## Ti<sub>4</sub>Mn<sub>2</sub>Rh<sub>4</sub>Au<sub>2</sub>AlGa<sub>3</sub> (space group Fmm2)
r2SCAN meta-GGA results
mean bond length at the Al site for 13-fold coordination: 2.768 Å